AlAsO4 in #65; r2SCAN meta-GGA; E_f -2.16 eV atom⁻¹; vs measured: AlAsO4 (P3121): formation enthalpy -1431.1 kJ/mol, or -2.4721 eV/atom (298.15 K)
intermetallic BaIr2Al9 in #191; r2SCAN meta-GGA; modulus of rigidity 61 GPa; Young's modulus 150 GPa
silver indium telluride (Ag2InTe3) in #44; r2SCAN meta-GGA; density 5.99 g/cm3; decomposition energy (negative if stable) 47 meV/atom; E_coh 2.72 eV atom⁻¹; electronic DOS g(E_F) 0.51 per eV per atom
K3Bi2(AsO4)3 in #15; r2SCAN meta-GGA; bulk modulus K 48 GPa
ZnSc3Ga5TiO15 in C2/m; DD-RSH-CAM with spin-orbit coupling; offset of the lowest direct gap above the band gap calculated with DD-RSH-CAM 0.00 eV
Ti2(OH)2C in #166; r²SCAN+D4; E_f -1.57 eV atom⁻¹
intermetallic Sr8PtBi5 in #82; r²SCAN+rVV10; bulk modulus K 33 GPa
(100) GeSb4S8 surface in #216; r2SCAN meta-GGA; surface energy σ 0.12 J m⁻²
LiTiW3Si8N16 in #194; r2SCAN meta-GGA; average volume per atom 10.5 Å3/atom
Tl2UO4 in Cmce; r2SCAN meta-GGA; E_f -2.27 eV atom⁻¹
iron aluminum silicide (Fe2AlSi) in #225, (331) slab; r2SCAN meta-GGA; surface energy σ 1.96 J m⁻²
(311) intermetallic Mg2Cu3Be surface in #212; r2SCAN meta-GGA; surface energy σ 1.52 J m⁻²